Cl/Si(100)-(2×1) (1 ML, one Cl per dimer atom), surface Si atom (bonded to 3 Si, and to F of the adsorbate; 2.0 Å below the adsorbate-free surface's top heavy atom) beside reacted HfF4 (turned into ClF4Hf (with Cl from the slab, on Si)), coverage 0.85 per nm² by HSE06 ΔSCF on r2SCAN+rVV10 geometries (remark: its lab check passed, but had no case like this; other products may be lower) => BE(Si 2p3/2) relative to E_vac of the surface prior to adsorption (single-line experimental calibration) 106.37 eV, Si 2p3/2 binding energy shift relative to the substrate peak 1.30 eV
F/a-SiO₂ at 4.1 F atoms nm⁻², surface Si atom (bonded to F and 3 O, and to N of the adsorbate; 1.4 Å below the adsorbate-free surface's top heavy atom) beside intact adsorbed pyridine, coverage 0.69 per nm² by HSE06 ΔSCF on r2SCAN+rVV10 geometries (remark: its lab check passed, but had no case like this; one small patch, and a learned potential made the glass; the surface is metastable, as it has a lower form) => BE(Si 2p3/2) relative to E_vac of the surface prior to adsorption (single-line experimental calibration) 109.55 eV, Si 2p3/2 binding energy shift relative to the substrate peak -0.02 eV
bare NiSi(010), in the setting Pnma, whose b is the shortest axis, surface Si atom (bonded to 4 Ni and Si, and to B of the adsorbate; 0.1 Å above the adsorbate-free surface's top heavy atom) beside reacted BCl3 (split into BCl2 (on Ni and Si) and Cl (on Si)), coverage 0.89 per nm² by r2SCAN ΔSCF on r2SCAN+rVV10 geometries (remark: its lab check passed, but had no case like this; the thin slab distorts; the surface is metastable, as it has a lower form; other products may be lower) => Si 2p3/2 core-level binding energy relative to E_F (calibrated against one experimental peak) 98.83 eV, Si 2p3/2 binding energy shift relative to the substrate peak -0.74 eV, initial-state contribution to the substrate-referenced silicon 2p3/2 binding-energy shift -0.70 eV, core-hole screening contribution to the Si 2p3/2 BE shift relative to the substrate signal -0.04 eV